Computed values

* monoclinic Y₅Ru [C2/m]: r²SCAN elastic constant C44 26.7 GPa, elastic constant C55 27.2 GPa, elastic constant C66 25.4 GPa, elastic constant C15 -1.5 GPa, elastic constant C25 -6.6 GPa, elastic constant C35 9.4 GPa
* orthorhombic Cs₂Sn₂O₃ [Pnma]: r2SCAN+rVV10 elastic constant C11 17.4 GPa, elastic constant C12 3.9 GPa, elastic constant C13 7.3 GPa, elastic constant C22 78.9 GPa, elastic constant C23 15.6 GPa, elastic constant C33 34.7 GPa
* hexagonal Mg₄Pt₂InAl [P6̄m2]: r²SCAN elastic constant C11 174 GPa, elastic constant C12 95.5 GPa, elastic constant C13 47.3 GPa, elastic constant C33 135 GPa, elastic constant C44 42.5 GPa
* cubic Ag2O [Pn-3m]: r²SCAN (remark: elastically unstable) elastic constant C11 83.6 GPa, elastic constant C12 82.3 GPa, elastic constant C44 -0.8 GPa
* monoclinic BaZr₂F₁₀ [C2/c]: r²SCAN elastic constant C44 10.0 GPa, elastic constant C55 47.0 GPa, elastic constant C66 18.5 GPa, elastic constant C15 -10.0 GPa, elastic constant C25 -5.3 GPa, elastic constant C35 -9.7 GPa
* monoclinic Zr₂Ru₃Si₄ [C2/c]: r²SCAN elastic constant C44 111 GPa, elastic constant C55 107 GPa, elastic constant C66 96.0 GPa, elastic constant C15 10.9 GPa, elastic constant C25 5.2 GPa, elastic constant C35 2.0 GPa
* rhombohedral Ca₃TaO₆ [R3̄]: r²SCAN elastic constant C11 179 GPa, elastic constant C12 77.8 GPa, elastic constant C13 83.3 GPa, elastic constant C33 145 GPa, elastic constant C44 31.8 GPa, elastic constant C14 1.6 GPa
* perovskite CaRhO₃ [Pnma]: r²SCAN elastic constant C44 61.8 GPa, elastic constant C55 93.8 GPa, elastic constant C66 89.9 GPa
* rhombohedral Ba₃GdInS₆ [R3̄c]: r2SCAN+rVV10 elastic constant C11 93.1 GPa, elastic constant C12 34.5 GPa, elastic constant C13 29.0 GPa, elastic constant C33 122 GPa, elastic constant C44 28.1 GPa, elastic constant C14 2.8 GPa
* rhombohedral CaCu₅In [R3̄m]: r²SCAN elastic constant C11 142 GPa, elastic constant C12 80.5 GPa, elastic constant C13 65.1 GPa, elastic constant C33 175 GPa, elastic constant C44 34.8 GPa, elastic constant C14 -2.7 GPa
* orthorhombic Pr₆N₃S₄Br [Pnma]: r²SCAN elastic constant C44 37.5 GPa, elastic constant C55 34.0 GPa, elastic constant C66 47.4 GPa
* monoclinic SrMgSn₂Se₄ [P2/m]: r2SCAN+rVV10 elastic constant C46 15.0 GPa